## monoclinic Ba$_{2}$Sr$_{6}$Ca in C2/m
WC results
N(E) within ~0.2 eV of E$_{F}$: 1.404 states/eV per atom

## cubic LaAgZn$_{2}$(110) surface in Fm-3m, 4.8 Å film
r2SCAN+SOC results
N(E) within ~0.2 eV of E$_{F}$: 0.551 states/eV per atom

## Pd2In3 in P-3m1
SCAN+rVV10 results
N(E) within ~0.2 eV of E$_{F}$: 0.267 states/eV per atom

## Mn3Fe2Co2 in R3m, (11-20) surface, 6.0 Å film
DFT (PBEsol) results
remark: doubtful
N(E) within ~0.2 eV of E$_{F}$: 1.301 states/eV per atom
DOS spin polarization near E$_{F}$: -3.43 %
highest spin moment of any atom: 3.120 μB

## tetragonal UCuBi$_{2}$(100) surface in P4/nmm, 4.5 Å film
DFT (PBEsol) results
remark: not the ground state
N(E) within ~0.2 eV of E$_{F}$: 1.764 states/eV per atom
DOS spin polarization near E$_{F}$: 86.09 %
highest spin moment of any atom: 2.359 μB

## GdAu2In in Fm-3m, (110) surface, 9.8 Å film
DFT (PBEsol) results
N(E) within ~0.2 eV of E$_{F}$: 0.746 states/eV per atom
DOS spin polarization near E$_{F}$: -25.73 %
highest spin moment of any atom: 6.962 μB

## Fe4Al3, (001) film, about 10 Å thick ({100} on the underlying cubic axes), with Ga for the outermost Al
HISS results
N(E) within ~0.2 eV of E$_{F}$: 0.244 states/eV per atom
DOS spin polarization near E$_{F}$: -28.75 %
highest spin moment of any atom: 2.934 μB

## orthorhombic CaPtGa$_{2}$(001) surface in Cmcm, 10.4 Å film
BEEF-vdW results
N(E) within ~0.2 eV of E$_{F}$: 0.449 states/eV per atom

## CuPtSb in Cmce, (010) surface, 12.0 Å film
HSE12s results
N(E) within ~0.2 eV of E$_{F}$: 0.432 states/eV per atom

## LaNi4Ge2 in I4/mcm, (101) surface, 10.5 Å film
r2SCAN meta-GGA results
N(E) within ~0.2 eV of E$_{F}$: 0.679 states/eV per atom

## tetragonal CaPdMnGe$_{2}$ in I-4m2
r2SCAN+rVV10 results
N(E) within ~0.2 eV of E$_{F}$: 0.413 states/eV per atom
DOS spin polarization near E$_{F}$: 19.80 %
highest spin moment of any atom: 3.832 μB

## monoclinic germanium ditelluride in C2/c
r2SCAN+D3(BJ)-ATM+SOC results
N(E) within ~0.2 eV of E$_{F}$: 0.045 states/eV per atom

## Ca3YZr2N6 in C2/m, (010) surface, 10.0 Å film
DFT-LDA results
N(E) within ~0.2 eV of E$_{F}$: 0.642 states/eV per atom

## WRu3CoSi5 in P4mm
DFT (PBEsol) results
N(E) within ~0.2 eV of E$_{F}$: 0.476 states/eV per atom
G$_{H}$: 84.98 GPa
modulus of elasticity (Hill average): 229.7 GPa
c$_{11}$: 402.5 GPa
c$_{12}$: 195.0 GPa
c$_{13}$: 170.5 GPa

## B20 nickel monosilicide
DFT-LDA results
N(E) within ~0.2 eV of E$_{F}$: 0.336 states/eV per atom

## In2CuAu3Sn3 in P3m1, (11-20) surface, 6.9 Å film
r2SCAN+SOC results
N(E) within ~0.2 eV of E$_{F}$: 0.478 states/eV per atom